Formula & Space group & System & Method & Energy difference ΔE with respect to the unstrained lattice [meV/atom] & Mean in-plane stress (negative in compression) [GPa] \\
\hline
W$_3$NbSe$_8$ & Pmm2, orthorhombic & biaxial ε$_∥$ = -3%, (010) plane & DFT-LDA & 28.86 & -8.166 \\